Computed values

C6H4CoN4O2 (P2_12_12_1, no. 19) by r2SCAN+rVV10 -> bulk/shear modulus ratio 2.09, longitudinal wave speed c_L 3.80 km/s, transverse acoustic velocity 2.05 km/s, mean sound velocity v_m 2.29 km/s, Debye temperature T_D 309 K, minimum lattice thermal conductivity κ_min 0.90 W m-1 K-1
Ag5F8 (C2/m, no. 12) by r2SCAN meta-GGA (remark: metallic, and in good metals electrons carry most of the heat) -> bulk/shear modulus ratio 3.34, longitudinal wave speed c_L 2.83 km/s, transverse acoustic velocity 1.31 km/s, mean sound velocity v_m 1.48 km/s, Debye temperature T_D 176 K, minimum lattice thermal conductivity κ_min 0.49 W m-1 K-1
Y2VO4(AsO4) (I-4m2) by r2SCAN meta-GGA -> bulk/shear modulus ratio 2.48, longitudinal wave speed c_L 6.88 km/s, transverse acoustic velocity 3.52 km/s, mean sound velocity v_m 3.95 km/s, Debye temperature T_D 497 K, minimum lattice thermal conductivity κ_min 1.4 W m-1 K-1
Al3Fe7 (C2/m, no. 12) by r2SCAN meta-GGA (remark: metallic, and in good metals electrons carry most of the heat) -> bulk/shear modulus ratio 2.58, longitudinal wave speed c_L 5.99 km/s, transverse acoustic velocity 3.03 km/s, mean sound velocity v_m 3.40 km/s, Debye temperature T_D 438 K, minimum lattice thermal conductivity κ_min 1.3 W m-1 K-1
YbI2 (P-3m1) by r2SCAN+rVV10 -> bulk/shear modulus ratio 1.65, longitudinal wave speed c_L 2.12 km/s, transverse acoustic velocity 1.23 km/s, mean sound velocity v_m 1.36 km/s, Debye temperature T_D 120 K, minimum lattice thermal conductivity κ_min 0.22 W m-1 K-1
Ag6MnGeS8 (F-43m) by r2SCAN meta-GGA (remark: metallic, and in good metals electrons carry most of the heat) -> bulk/shear modulus ratio 4.75, longitudinal wave speed c_L 4.02 km/s, transverse acoustic velocity 1.63 km/s, mean sound velocity v_m 1.85 km/s, Debye temperature T_D 196 K, minimum lattice thermal conductivity κ_min 0.52 W m-1 K-1
BeCN2 (I-42d, no. 122) by r2SCAN meta-GGA -> bulk/shear modulus ratio 2.04, longitudinal wave speed c_L 9.29 km/s, transverse acoustic velocity 5.06 km/s, mean sound velocity v_m 5.64 km/s, Debye temperature T_D 796 K, minimum lattice thermal conductivity κ_min 2.4 W m-1 K-1
C6H4CuN2O10 (C2/c, no. 15) by r2SCAN+rVV10 -> bulk/shear modulus ratio 2.01, longitudinal wave speed c_L 4.30 km/s, transverse acoustic velocity 2.35 km/s, mean sound velocity v_m 2.62 km/s, Debye temperature T_D 368 K, minimum lattice thermal conductivity κ_min 1.1 W m-1 K-1
AlRu5Sc4 (P4/mmm, no. 123) by r2SCAN meta-GGA (remark: metallic, and in good metals electrons carry most of the heat) -> bulk/shear modulus ratio 2.43, longitudinal wave speed c_L 5.73 km/s, transverse acoustic velocity 2.95 km/s, mean sound velocity v_m 3.31 km/s, Debye temperature T_D 393 K, minimum lattice thermal conductivity κ_min 1.0 W m-1 K-1
PZT 80/20 (Cm, no. 8) by r2SCAN meta-GGA -> bulk/shear modulus ratio 2.35, longitudinal wave speed c_L 5.01 km/s, transverse acoustic velocity 2.61 km/s, mean sound velocity v_m 2.92 km/s, Debye temperature T_D 358 K, minimum lattice thermal conductivity κ_min 0.96 W m-1 K-1
ScTa4B6 (Cmmm) by r2SCAN meta-GGA (remark: metallic, and in good metals electrons carry most of the heat) -> bulk/shear modulus ratio 1.21, longitudinal wave speed c_L 7.06 km/s, transverse acoustic velocity 4.43 km/s, mean sound velocity v_m 4.88 km/s, Debye temperature T_D 657 K, minimum lattice thermal conductivity κ_min 1.8 W m-1 K-1
SnGeF6 (C2/m, no. 12) by r2SCAN meta-GGA -> bulk/shear modulus ratio 2.26, longitudinal wave speed c_L 3.06 km/s, transverse acoustic velocity 1.61 km/s, mean sound velocity v_m 1.80 km/s, Debye temperature T_D 227 K, minimum lattice thermal conductivity κ_min 0.63 W m-1 K-1
Co4SrAs12 (Im-3, no. 204) by r2SCAN meta-GGA (remark: metallic, and in good metals electrons carry most of the heat) -> bulk/shear modulus ratio 1.47, longitudinal wave speed c_L 5.56 km/s, transverse acoustic velocity 3.32 km/s, mean sound velocity v_m 3.68 km/s, Debye temperature T_D 426 K, minimum lattice thermal conductivity κ_min 1.0 W m-1 K-1
ZnCuLa2As2O2 (P-4m2, no. 115) by r2SCAN meta-GGA (remark: metallic, and in good metals electrons carry most of the heat) -> bulk/shear modulus ratio 1.95, longitudinal wave speed c_L 4.44 km/s, transverse acoustic velocity 2.45 km/s, mean sound velocity v_m 2.73 km/s, Debye temperature T_D 307 K, minimum lattice thermal conductivity κ_min 0.74 W m-1 K-1
MgCuAg2Ba2F14 (C2/c, no. 15) by r2SCAN meta-GGA -> bulk/shear modulus ratio 2.99, longitudinal wave speed c_L 4.20 km/s, transverse acoustic velocity 2.02 km/s, mean sound velocity v_m 2.27 km/s, Debye temperature T_D 284 K, minimum lattice thermal conductivity κ_min 0.81 W m-1 K-1
FeNi4Zn3 (P4/mmm) by r2SCAN meta-GGA (remark: metallic, and in good metals electrons carry most of the heat) -> bulk/shear modulus ratio 2.70, longitudinal wave speed c_L 5.31 km/s, transverse acoustic velocity 2.64 km/s, mean sound velocity v_m 2.96 km/s, Debye temperature T_D 391 K, minimum lattice thermal conductivity κ_min 1.2 W m-1 K-1